Calculated properties

* the gas-phase dissociation BMe2(CH2SiMe3) → BMe(CH2SiMe3) + CH3: PBE0-D3(BJ)//ωB97X-D3(BJ) (remark: not checked against measurements) bond dissociation energy at 0 K 4.27 eV
* OH-terminated α-cristobalite SiO2(101) with 4.9 single Si-OH groups per nm², band of the C-C stretch of CH bonded to two C and Hf (the lower in wavenumber of 2 such; one mode per cell) at the reacting site before the step O-Hf(C5H5)(OH)2* + H2O → O-Hf(OH)3* + CpH (earlier: HfCp(NMe2)3 binds at O-H and loses NMe2 as HNMe2, then H2O replaces the grafted group's NMe2 with OH, releasing HNMe2 (twice)), cell area 1.6 nm²: rev-vdW-DF2 (remark: such values missed their lab check in r2SCAN+rVV10) harmonic wavenumber 1121 cm-1
* a-Ga2O3, O atom (bonded to 3 Ga; 3.11 Å from the defect) at an O vacancy (charge 0; the missing O was bonded to 2 Ga; nearest metals Ga at 1.4 Å, Ga at 1.6 Å, Ga at 2.7 Å, Ga at 3.6 Å and Ga at 3.6 Å): HSE06 on r²SCAN geometries (remark: such values missed their lab check; a learned potential made the glass) quadrupole coupling C_Q of ¹⁷O 5.78 MHz
* IrSi (Pnma, #62), lithium diffusing by the vacancy mechanism, substitutional on the Si site, paired with a Si vacancy, b < a < c setting: r²SCAN (remark: not checked against measurements) solute-vacancy binding energy (positive if they attract) 0.20 eV
* hydroxyl-terminated hexagonal La2O3(0001) with a surface OH density of 10.0 nm⁻², surface O atom (bonded to 2 La, and to Hf of the adsorbate; accepting an H bond from O; 0.1 Å above the adsorbate-free surface's top heavy atom) beside the adsorbed product of the step O-H* + O-Hf(C5H5)(NMe2)2* → (O)2Hf(C5H5)(NMe2)* + HNMe2 (earlier: HfCp(NMe2)3 binds at O-H and loses NMe2 as HNMe2), surface coverage 0.83 nm⁻²: r²SCAN ΔSCF on r²SCAN+rVV10 geometries (remark: its lab check passed, but had no case like this; one of several forms of this termination; the surface is metastable, as it has a lower form; the substrate's O line converged slowly; the product may have lower forms) initial-state part of the O 1s shift (relative to the substrate's own line) 0.71 eV
* W2C (P-31m, #162), one O atom captured by the W monovacancy, O with 3 W and 1 C neighbors: r²SCAN (remark: rough, from a coarse k-mesh) relaxation volume 0.3 Å³
* non-crystalline In–Ga–Zn oxide with [In]:[Ga]:[Zn] = 3:2:1, O atom (bonded to 4 In at 2.16 to 2.32 Å), quenched structure 8, no defects: HSE06 on r²SCAN geometries (remark: such values missed their lab check; a learned potential made the glass; the sign means little, as η is near 1) quadrupole coupling C_Q of ¹⁷O 3.18 MHz
* gaseous ZrMeCl, name: chloro(methyl)zirconium: G0W0@ωB97X-D3(BJ)//ωB97X-D3(BJ) (remark: not checked against measurements; a ground state's spin is unsure) binding energy of occupied level 1 (counted from the highest, with levels of like energy grouped) 7.0 eV, binding energy of occupied level 2 (counted from the highest, with levels of like energy grouped) 7.2 eV, binding energy of occupied level 3 (counted from the highest, with levels of like energy grouped) 9.8 eV, binding energy of occupied level 4 (counted from the highest, with levels of like energy grouped) 11.6 eV, binding energy of occupied level 5 (counted from the highest, with levels of like energy grouped) 12.3 eV, binding energy of occupied level 6 (counted from the highest, with levels of like energy grouped) 13.9 eV
* H2O2/F⁻ oxidation of the Ge-H bond in the SiGe cluster model GeH2(SiH3)-H, in water, 3 more explicit waters, c(etchant) = 1 mol/L, etchant preassembled, oxidation in one step: r²SCAN-D4/SMD//B3LYP-D4 (remark: this method missed its lab check; the change with temperature is unreliable; B3LYP-D4 and ωB97M-V disagree, so the saddle may be misplaced; ωB97M-V's barriers for Ge and SiGe are far above those from measured etch rates) log10 of the Eyring rate per bond in s⁻¹ (80 °C, 1 mol/L of preassociated etchant) -2.1
* Nb2N (P-31m, #162), osmium interstitial (Os_i): r²SCAN (remark: not checked against measurements) solution energy (against bulk Os) 5.13 eV
* reaction Ti(N(CH3)2)3Cp(g) + 4 SiH3Cl(g) → TiSi2(s) + CpH(g) + 3 CH3NCH2(g) + 2 SiCl2(g) + 7 H2(g): ωB97M-V with measured sublimation enthalpies and rev-vdW-DF2's formation energy of the solid (remark: this method missed its lab check) reaction enthalpy at 298 K 5.58 eV
* Ir (Fm-3m), Cd migration by the vacancy mechanism, on Ir's site, paired with a vacancy of Ir: optB86b-vdW on r²SCAN geometries (remark: the same calculation in r2SCAN missed its lab check on differences between solutes) activation energy of diffusion with equilibrium vacancies 4.02 eV, activation energy of diffusion at a fixed vacancy concentration 2.26 eV
* first transition state in the aqueous cleavage of the Si-O bond of Si(CH3)2(OH)-OSi(OH)3 (a cluster model of a low-k organosilicate) by F⁻ with NH4⁺, 3 further explicit waters, etchant at 1 mol/L, its parts already together, associative path; at this point: Si-F forms: B3LYP-D4/C-PCM Si-O distance (bond to the leaving group) 1.662 Å, magnitude of the imaginary frequency 148 cm-1, Si-F distance (forming bond) 2.268 Å, angle between the forming bond and the bond to the leaving group 83 degrees
* Mo(C6H6)2/SiH3CH3 thermal ALD of MoSi2 on Mo/Si-terminated tetragonal MoSi2(110), doses: 10 Pa for 2 s then 100 Pa for 10 s, with 5 s purges: a mean-field microkinetic model on rev-vdW-DF2 (worse than guessing on published processes) (remark: this model missed its lab check; the model has no sink for the precursor's carbon, so any that stays limits growth; no growth of MoSi2, with solid C favoured; that may be false, as this functional puts deposition too far uphill) net Mo growth per cycle (100 °C) 0.00 atoms/nm², net Si growth per cycle (100 °C) 0.00 atoms/nm², net Mo growth per cycle (200 °C) 0.00 atoms/nm², net Si growth per cycle (200 °C) 0.00 atoms/nm², net Mo growth per cycle (300 °C) 0.00 atoms/nm², net Si growth per cycle (300 °C) 0.00 atoms/nm²
* sapphire (Al2O3), nitrogen interstitial (N_i), total spin moment of 0 μB in the +3 charge state and 1 μB in the +2 charge state: HISS (remark: the same atoms are lower as another defect; such values missed their lab check) vertical emission energy if radiative (electron capture at charge +3) 1.04 eV, vertical photoionization energy (hole release from charge +3) 8.40 eV
* Er-doped tetragonal (P42/nmc) ZrO2 with Er on 6.25% of cation sites and compensating vacancies on 1.56% of O sites, -2% biaxial strain relative to the polar phase's (111) plane, lowest-energy orientation for this phase, one Zr30Er2O63 SQS cell: r²SCAN (remark: the same calculation in r2SCAN+rVV10 missed its lab check) energy relative to the polar Pca21 film -12.3 meV per formula unit